First-principles data

## Lu3Si5 on Si(001), with segregated In
r2SCAN with HSE06 band edges results
remark: this method failed its lab check
electron barrier: 0.08 eV
hole barrier: 1.04 eV

## monolayer MoS2 on Ca2N
r2SCAN+rVV10 results
unrelaxed work of separation: 1.496 J/m²
spacing: 2.56 Å
work function of the contact: 3.575 eV
change of vacuum level on adding the sheet: 1.044 eV

## ZnSe0.3125Te0.6875/InP on InP(110)
HSE06 + SOC results
hole barrier from the first layer into the second: 0.272 eV
calculated first layer's gap: 1.868 eV
calculated second layer's gap: 1.384 eV

## Ge/ZnSe0.6875Te0.3125 on Ge(110)
HSE06 + SOC results
hole barrier from the first layer into the second: 0.992 eV
calculated first layer's gap: 0.716 eV
calculated second layer's gap: 1.943 eV